Computed values

Task: estimate the PBEsol result for Ba2EuBiO6 in C2/m.
Answer: energy to lift an f electron into the empty bands, in the Hubbard-I limit 6.3 eV

In experiments on Ni3Se2 (rhombohedral, R32), the density is 7.287 g/cm³ (X-ray density).
Q: What does r²SCAN give for Ni3Se2 in Ia-3d?
A: The density is 7.29 g/cm³, the energy above competing phases is 200 meV/atom, the cohesive energy is 3.89 eV/atom and the states at Fermi level is 0.82 per eV per atom.

Task: estimate the r2SCAN+U result for Rb2AgCeF6 in Fm-3m.
Answer: density 4.35 g/cm³ and energy above competing phases 158 meV/atom

Q: What does r2SCAN+D4 give for C5H2N2Cl6 in #5?
A: The net magnetic moment is 0.00 μB per atom.

Q: What does HSE06 give for LaNa3O3 in #221?
A: The theoretical least direct gap is 2.33 eV.

Task: estimate the r²SCAN result for Ti2W2N3 in R-3m.
Answer: shear modulus 171.6 GPa and Young's modulus 439 GPa

Q: What does r²SCAN give for Rh2SrAs2 in #14?
A: The density is 7.28 g/cm³, the energy above competing phases is -25 meV/atom, the cohesive energy is 4.58 eV/atom and the states at Fermi level is 0.319 per eV per atom.

Q: What does HSE06 give for Dy4Ba3O9 in #167 (remark: 4f levels left out)?
A: The theoretical band gap is 5.22 eV.

Task: estimate the r²SCAN result for Li2CaRu3P3 in P4/nmm.
Answer: volume 16.5 Å³ per atom

Q: What does r²SCAN give for Cs2RbBiF6 in P21/c?
A: The density is 4.81 g/cm³, the energy above competing phases is -5 meV/atom and the cohesive energy is 3.81 eV/atom.

Q: What does r2SCAN+U give for Al8Ni5Li6O20 in #8?
A: The density is 4.37 g/cm³ and the energy above competing phases is 67 meV/atom.

Task: estimate the r²SCAN result for RhLaSb in #62.
Answer: density 8.55 g/cm³, cohesive energy 5.06 eV/atom and states at Fermi level 0.757 per eV per atom